Within PBEsol on r2SCAN geometries, diffusion of interstitial Fe in V2N (P-31m) is found to have a local magnetic moment on Fe in the transition state of 0 Bohr magnetons.